First-principles data

Q: What does DFT-r2SCAN give for K2Si4O9 (P-1)?
A: The electronic part of the relative permittivity at the r²SCAN level is 2.20.